Computed values

| Crystal | Space group | Functional | Remark | Formation energy from the elements [eV atom⁻¹] |
|---|---|---|---|---|
| Sn3C5 | P-43m, #215 | PET-OMat-S (machine-learned potential) | - | 1.08 |
| BaLaAg2Zn2 | P-3m1 | r2SCAN | - | -0.30 |
| MoZr3CN3 | Amm2, #38 | rMS-RPBEl | doubtful: it includes the strain energy of another functional's geometry | -1.10 |
| PbSn2Pd6Ca3 | C2/m, #12 | BEEF-vdW | doubtful: it includes the strain energy of another functional's geometry | -0.61 |
| SnGaAgO4 | I-4, #82 | RPA@r2SCAN | - | -1.40 |
| IrB2 | Pmmn, #59 | HSE06 | - | -0.16 |
| InNaRb2ICl3 | Pm, #6 | PBEsol | - | -1.53 |
| AgCd2GaO4 | I-42m | r2SCAN+rVV10 | - | -1.28 |
| L12 Ni3Mn | - | revTPSS | - | -0.13 |
| Ba2HFBr2 | P-4m2 | PBEsol | - | -2.40 |
| In4AlSb5 | I-4m2 | PBEsol | - | -0.08 |
| Au5InF8 | I-4m2 | BLYP | doubtful: it includes the strain energy of another functional's geometry | -1.12 |
| Ge3SeTe2 | P3m1, #156 | HSE06 | - | -0.09 |
| PtCuIr2 | Fm-3m, #225 | r2SCAN+D3(BJ) | - | 0.35 |
| InScPbCa | F-43m, #216 | HSE06 | - | -0.39 |
| TiCu2Ge | P4/mmm | OFR2 | - | -0.24 |